Task: estimate the LDA result for the (111) face of iron germanide (Fe3Ge) (space group Pm-3m) (6.3 Å film) (remark: doubtful: it includes the strain energy of another functional's geometry).
Answer: surface energy γ 2.1 J/m^2